{"formula": "W in place of one Ti atom 4.7 Å below the Si-terminated C54-TiSi2(111) surface", "case": "axes a < b < c", "xc": "RPBE on rescaled rev-vdW-DF2 geometries", "remark": "the same calculation in rev-vdW-DF2 missed its lab check on pure metals; the clean surface is partly reconstructed", "reaction energy ΔE for host + W(s) → W-substituted host + Ti(s) [eV]": 0.73}